DFT results

alpha-Al2O3, C–C complex (C_O–C_O), charge 0, spin 1, about C1 symmetry, nucleus: C with 1 C at 1.43 Å and 3 Al at 1.94 to 2.06 Å, part of the defect and with the most spin | DD-PBE0 on HSE06 geometries | isotropic HFCC for ¹³C: 18.0 MHz | ¹³C anisotropic hyperfine parameter b (A∥ = a + 2b): -17.7 MHz | integrated spin magnetization in the atom's Voronoi volume: 0.707 electrons
hydroxylated monoclinic HfO2(-111), with 2.3 terminal OH and 2.3 bridging OH per nm², reaction O-TaCl4* + H2O → O-TaCl3(OH)* + HCl (co-reactant's ligand exchange; following O-H* + TaCl5 → O-TaCl4* + HCl; the grafted Ta is bonded to two O of the surface), 1.31 nm² cell | r²SCAN+rVV10 (remark: not checked against measurements; includes a rearrangement of the surface; the reference surface relaxed to a lower form; the surface rearranged as it relaxed) | reactant Ead (negative for exothermic adsorption): -1.49 eV